Simulation summary

When a 4-layer stack of WSi2N4 in AbBcBbA BcCaCcB CaAbAaC AbBcBbA stacking (stacking listed bottom to top, anions in uppercase) is calculated with optB86b-vdW (remark: not checked against measurements), the absolute VBM position (referenced to the vacuum above) is -4.880 eV and the CB edge position vs. top vacuum level is -3.233 eV. We ran LDA on a 5-layer stack of WSe2 in AbA BcB CaC AcA BaB stacking (sites lettered from the bottom, anions in capitals) (remark: not checked against measurements) and found that its absolute VBM position (referenced to the vacuum above) is -5.020 eV and its CB edge position vs. top vacuum level is -4.063 eV. When an AbbA CbA-stacked antiparallel heterobilayer of HfS₂ on GaS (site letters run upward, cations lowercase and anions uppercase, layers constrained to equal in-plane lattice constants) is calculated with HSE06 on r²SCAN+rVV10 geometries (remark: not checked against measurements), the E_VBM − E_vac (top-side vacuum, k at 0.20 of Γ→K) is -6.646 eV, the contribution of layer 1 from the bottom to the valence band maximum is 88 %, the contribution of layer 2 from the bottom to the valence band maximum is 12 %, the energy of the conduction band bottom at M with the top-side vacuum level set to zero is -4.985 eV, the CBM weight on layer 1 from the bottom is 1 % and the CBM weight on layer 2 from the bottom is 99 %. When a 5-layer stack of BN in Ab Bc Cb Ba Ab stacking (stacking listed bottom to top, anions in uppercase) is calculated with LDA (remark: not checked against measurements), the absolute VBM position (referenced to the vacuum above) is -5.837 eV and the CB edge position vs. top vacuum level is -1.967 eV. When AbA/BcB/AbA/BaB-stacked 4L WS₂ (stacking listed bottom to top, anions in uppercase) is calculated with r²SCAN+rVV10 (remark: not checked against measurements), the valence band maximum at the Γ point with respect to the top-surface vacuum level is -5.323 eV, the contribution of layer 1 from the bottom to the valence band maximum is 12 %, the contribution of layer 2 from the bottom to the valence band maximum is 46 %, the contribution of layer 3 from the bottom to the valence band maximum is 35 %, the contribution of layer 4 from the bottom to the valence band maximum is 7 % and the CBM energy at 0.53 of the distance from Γ to K, referenced to the top-surface vacuum level is -4.034 eV. We ran rev-vdW-DF2 with spin-orbit coupling on a stack of 5 MoS₂ monolayers arranged as AbA CaC AcA CaC AbA (stacking listed bottom to top, anions in uppercase) (remark: not checked against measurements) and found that its valence band maximum at the Γ point with respect to the top-surface vacuum level is -5.595 eV, its contribution of layer 1 from the bottom to the valence band maximum is 8 %, its contribution of layer 2 from the bottom to the valence band maximum is 26 %, its contribution of layer 3 from the bottom to the valence band maximum is 32 %, its contribution of layer 4 from the bottom to the valence band maximum is 26 % and its contribution of layer 5 from the bottom to the valence band maximum is 8 %. We ran r²SCAN+rVV10 on 2L H-MoTe₂ (parallel, AbA BcB) (biaxially strained by +4%, stacking written from the bottom layer up, anion sites capitalized) (remark: not checked against measurements) and found that its valence band maximum at the Γ point with respect to the top-surface vacuum level is -4.860 eV, its contribution of layer 1 from the bottom to the valence band maximum is 46 %, its contribution of layer 2 from the bottom to the valence band maximum is 54 %, its conduction band minimum at K relative to the top vacuum level is -4.459 eV, its CBM weight on layer 1 from the bottom is 100 % and its CBM weight on layer 2 from the bottom is 0.00 %. We ran HSE06 on r²SCAN+rVV10 geometries on monolayer MoS₂ supported by a polar CuInP₂Se₆ monolayer ((2×2) on (1×1), polar sheet strained to be commensurate, its out-of-plane polarisation away from the MoS₂ stacked on its non-Cu side) (remark: not checked against measurements) and found that its valence band maximum relative to the vacuum above (at Γ in the supercell's folded zone) is -6.352 eV, its contribution of layer 1 from the bottom to the valence band maximum is 5 %, its contribution of layer 2 from the bottom to the valence band maximum is 95 %, its CBM energy vs. upper vacuum level (supercell Γ point) is -4.216 eV, its CBM weight on layer 1 from the bottom is 98 % and its CBM weight on layer 2 from the bottom is 2 %. When a vdW trilayer of MoSe₂ (AbA, bottom), WSe₂ (BaB, middle) and MoSe₂ (AbA, top) (site letters run upward, cations lowercase and anions uppercase, layers constrained to equal in-plane lattice constants) is calculated with LDA (remark: not checked against measurements), the absolute VBM position (referenced to the vacuum above) is -5.186 eV and the CB edge position vs. top vacuum level is -4.235 eV. When a bilayer of H-WSTe (Te-W-S from the bottom) on MoSe2 in AbA CbC stacking (sites lettered from the bottom, anions in capitals, strained to a common lattice) is calculated with rev-vdW-DF2 (remark: not checked against measurements), the absolute VBM position (referenced to the vacuum above) is -6.016 eV and the CB edge position vs. top vacuum level is -5.345 eV. When an antiparallel bilayer of SnSe2 in AbC AcB stacking (at -2% biaxial strain, sites lettered from the bottom, anions in capitals) is calculated with rev-vdW-DF2 with spin-orbit coupling (remark: not checked against measurements), the valence band maximum at the Γ point with respect to the top-surface vacuum level is -5.803 eV, the contribution of layer 1 from the bottom to the valence band maximum is 66 %, the contribution of layer 2 from the bottom to the valence band maximum is 34 %, the energy of the conduction band bottom at M with the top-side vacuum level set to zero is -5.431 eV, the CBM weight on layer 1 from the bottom is 35 % and the CBM weight on layer 2 from the bottom is 65 %. We ran rev-vdW-DF2 with spin-orbit coupling on R-type (parallel) bilayer GaS with the stacking sequence AbbA BccB (stacking listed bottom to top, anions in uppercase) (remark: not checked against measurements) and found that its E_VBM − E_vac (top-side vacuum, k at 0.17 of Γ→K) is -6.145 eV, its contribution of layer 1 from the bottom to the valence band maximum is 49 %, its contribution of layer 2 from the bottom to the valence band maximum is 51 %, its Γ-valley conduction band edge E_c relative to the vacuum level on the upper side is -4.104 eV, its CBM weight on layer 1 from the bottom is 51 % and its CBM weight on layer 2 from the bottom is 49 %.